22° asymmetric grain boundary (10 -9 -1 7)/(5 -11 6 7) containing C solute atoms in close-packed hexagonal Ru, lowest arrangement found, 1.69 solute atoms per nm² by r2SCAN (remark: not checked against measurements; the solute changed the boundary's structure) → ΔE_seg averaged per solute atom, reference most stable site in bulk Ru (negative = bound) -1.70 eV